Simulation summary

At the PBEsol on r2SCAN+rVV10 geometries level, a shorted capacitor of wurtzite AlN (0001) between Al(111) electrodes (8 cation planes thick, fcc Al strained to fit the film, abrupt single-domain model, polarized from bottom to top, with one N vacancy in the layer of cation plane 3 from the bottom, one per 58 Å², neutral cell) (remark: not checked against measurements; an electrode reconstructed) shows a vacancy formation energy (relative to N2 at 0 K, uncorrected) of 5.13 eV.
According to r2SCAN+rVV10, a shorted capacitor of wurtzite Al0.67Sc0.33N (0001) between Pt(111) electrodes (8 cation planes thick, ordered alloy with zigzag chains of the rarer cation, fcc Pt strained to fit the film, abrupt single-domain model, polarized from bottom to top, with one N vacancy in the layer of cation plane 3 from the bottom, one per 55 Å², neutral cell) (remark: not checked against measurements) has a vacancy formation energy (relative to N2 at 0 K, uncorrected) of 3.95 eV, a number of electrons that the defect gives the bottom electrode's own atoms (Bader) of 0.22 and a number of electrons that the defect gives the top electrode's own atoms (Bader) of 0.09.
According to LDA on r2SCAN+rVV10 geometries, a shorted capacitor of polar (Pca21) ZrO2 (111) between Ru(0001) electrodes (6 cation planes thick, hcp Ru strained to fit the film, abrupt single-domain model, polarization counted from cubic fluorite, polarized from bottom to top, with one O vacancy just above cation plane 1 from the bottom (by its place in the cubic fluorite), on a site that is fourfold in the bulk, one per 46 Å², neutral cell) (remark: not checked against measurements; includes a local reversal of the film's polarization) has a vacancy formation energy (relative to O2 at 0 K, uncorrected) of 4.95 eV.